{"formula": "Ni7Ag", "sg": "P4/mmm", "xc": "DFT-LDA", "mean density of states in a window of roughly ±0.2 eV centred on EF [states/eV per atom]": 1.624, "near-EF spin polarization [%]": -75.84, "largest local magnetic moment (spin contribution) [Bohr magnetons]": 0.616}
{"formula": "Ti2LaBaO5", "sg": "P4/mmm", "xc": "HSE06 hybrid DFT", "mean density of states in a window of roughly ±0.2 eV centred on EF [states/eV per atom]": 0.301}
{"formula": "Ga2Sc2La", "sg": "I4/mmm", "xc": "r2SCAN meta-GGA", "mean density of states in a window of roughly ±0.2 eV centred on EF [states/eV per atom]": 0.717, "unscreened plasma energy averaged over polarisation directions [eV]": 3.026, "Drude ħω_p (ab-plane component) [eV]": 2.673, "bare c-axis plasma frequency ωp,c [eV]": 3.632, "ρ × λ (directional average) [10⁻¹⁶ Ω m²]": 23.92, "(ρλ)_ab [10⁻¹⁶ Ω m²]": 29.41}
{"formula": "NiVSi", "sg": "C2/m", "case": "lattice parameters set to TaNiSi values", "xc": "HSE03", "mean density of states in a window of roughly ±0.2 eV centred on EF [states/eV per atom]": 0.566}